Simulation summary

orthorhombic ThBN [Cmcm]
functional: r²SCAN
net spin moment: 0.00 μB/atom